Computed values

| Crystal | Space group | Case | Theory | Remark | Result | measured |
|---|---|---|---|---|---|---|
| SrPdMnGe$_2$ | F222, no. 22 | - | DFT (PBEsol) | - | DOS within ~0.4 eV of E$_F$ 0.553 states/eV per atom; degree of spin polarisation around E$_F$ 9.84 %; largest on-site spin moment 3.156 μB | - |
| Cr$_5$Te | Cmmm, no. 65 | at p = 8 GPa | MACE-MPA-0 (machine-learned potential) | without LO-TO splitting | highest optical phonon frequency at Γ 261 cm^-1 | - |
| Ba$_2$ScBiO$_6$ | R-3, no. 148 | - | WC | - | formation enthalpy -2.6 eV per atom | - |
| beta-Ga$_2$O$_3$ | C2/m, no. 12 | -1.2% (100) biaxial strain | r2SCAN meta-GGA | - | theoretical band gap 3.1 eV | unstrained Ga2O3 (β, C2/m): band gap = 4.8 eV (298 K) |
| BiSeCl | R3m, no. 160 | - | RPA@r²SCAN | doubtful: it includes the strain energy of another functional's geometry | formation enthalpy -0.7 eV per atom | - |
| Ti$_2$GaN | R-3m, no. 166 | - | WC | - | DOS within ~0.2 eV of E$_F$ 0.426 states/eV per atom; Fermi-surface average of v$_F$ 3.304 10⁵ m/s | - |
| BeHg3Se2Te2 | Pmm2 | - | PET-OMat-S+D3(BJ) (machine-learned potential) | - | mean atomic volume 29 A^3/atom | - |
| SnGe3Si6 | R3m | +2.4% biaxial strain in the (0001) plane, other dimensions held | DFT (PBEsol) | - | strain energy E$_s$ 14.37 meV per atom; mean in-plane stress (negative in compression) 4.104 GPa | - |